1. amorphous TiO2 with 4.1 OH/nm², H2 adsorbed on a full inhibitor layer of butylphosphonic acid (bound by BuPO3H2 + OH* → PC4H10O3* + H2O; 3.4 per nm²), 1.46 nm² cell, gas at 10 Pa: transition-state theory on ωB97M-V//r²SCAN+rVV10 (remark: r2SCAN+rVV10 missed its lab check on layers' densities and losses; one patch of a glass that a learned potential made) log10 of the equilibrium fractional coverage by the intact molecule at 250 °C, ignoring reactions -6.8
2. Al at the (10-12)[1-210] symmetric tilt grain boundary in hcp Ru, substituting for Ru, 5.84 solute atoms per nm²: r²SCAN + Landauer transport (remark: this method missed its lab check on pure metals' clean boundaries; may not be converged) impurity-induced excess boundary resistance (resistance × area) 0.171 fΩ m², area-normalized resistance 0.715 fΩ m², average reflection probability R 55.5 %, Landauer conductance divided by cross-sectional area 0.7754 ×10¹⁵ S/m²
3. zinc- and silicon-codoped wurtzite Al0.75Sc0.25N, with 4.17% and 4.17% of cation sites occupied, respectively, stress-free, one quasi-random Al32Sc12Si2Zn2N48 cell: DFT-LDA (remark: the same calculation in r2SCAN+rVV10 missed its lab check) basal-plane high-frequency permittivity ε∞,11, 3 ∥ c 5.23, high-frequency relative permittivity ε∞ along c 5.50
4. Ca–Ir pair (neutral atoms, isolated), lowest electronic state found, relative to the separate atoms: scalar-relativistic LDA (remark: not checked against measurements) V(r = 0.7 Å) 650.3 eV, V(r = 0.8 Å) 377.7 eV, V(r = 0.9 Å) 223.0 eV